DFT results

With SevenNet-0 (machine-learned potential), we obtain for FeCuAl intermetallic in P4/nmm (remark: without LO-TO splitting) a top zone-centre optical mode of 334 cm-1.